When orthorhombic HfTa5SnSb (Pmm2, #25) is calculated with DFT (r2SCAN), the formation energy from the elements is -0.12 eV/atom.
When orthorhombic strontium tetraborate (Pmn21, #31) is calculated with hybrid DFT (HSE06), the formation energy from the elements is -2.73 eV/atom. Measurements on SrB4O7 (Pmn21) find a formation enthalpy of -3332.6 kJ/mol, or -2.8783 eV/atom (orthorhombic, 298 K).